Task: estimate the r2SCAN with HSE06 band edges result for Y_Sr in SrSeO3 [P2_1/m, monoclinic] (in the growth that favours it most).
Answer: charge-state +1 formation energy (EF at the VB maximum) -1.74 eV, charge-state 0 formation energy (EF at the VB maximum) 1.74 eV and charge-state -1 formation energy (EF at the VB maximum) 5.47 eV